Simulation summary

r²SCAN+rVV10 predicts that Mg$_2$BaSe$_3$ (space group Immm, #71) has a nearest neighbours (Mg–Se) of 2.58 Å and a nearest neighbours (Ba–Se) of 3.40 Å.